Simulation summary

| Compound | Symmetry | Method | Result |
|---|---|---|---|
| Cu3Ga2Y | Cmmm | r²SCAN | Ga 4p electron count per atom (filled states) 2.7; centre of gravity of the occupied Ga 4p states with respect to the Fermi energy -3.42 eV |
| Na3O6RhSc2 | C2/m | r²SCAN | Sc 3d electron count per atom (filled states) 1.2; occupied Sc 3d band center relative to the valence band maximum -3.62 eV; Rh 4d electron count per atom (filled states) 7.4; occupied Rh 4d band center relative to the valence band maximum -2.06 eV; O 2p electron count per atom (filled states) 5.1; occupied O 2p band center relative to the valence band maximum -3.18 eV |